Calculated properties

With rVV10, we obtain for C8H12S4 (P-1) (at 1 GPa) a hole effective mass m_h* harmonically averaged over directions of 2.093 m_e.
Calculations on SnC2N2Se2 (P-1) (at 2 GPa) with MS1 (remark: doubtful) yield a hole effective mass m_h* harmonically averaged over directions of 0.528 m_e.